Simulation summary

* InSe(0001) [P63/mmc] on top of orthorhombic Pb3O4(100), lattice match 2: r2SCAN+rVV10 work of separation 0.272 J/m², shortest distance across 3.03 Å, interface dipole 0.00511 eV
* Ir(001) on top of YAlO3(001) (orthorhombic perovskite structure): r2SCAN+rVV10 with HSE06 band edges electron barrier 4.04 eV
* C-type Lu2O3(110) on top of cubic Cu3NbSe4(110): r2SCAN+rVV10 work of separation 0.921 J/m², shortest distance across 1.85 Å, interface dipole -1.04 eV
* B1 NaI(110) on top of tetragonal InGaSb2(100) [zincblende (110)], lattice match 2: r2SCAN+rVV10 work of separation 0.545 J/m², shortest distance across 3.06 Å, interface dipole -0.638 eV